La2Ru (C2/m) by r²SCAN+rVV10 => E_exf per unit area 62.2 meV Å⁻², E_exf per atom 278 meV atom⁻¹, N(EF) of the monolayer 0.62 per eV per atom, monolayer WF 2.71 eV, geometric thickness of one layer (without vdW radii) 4.03 Å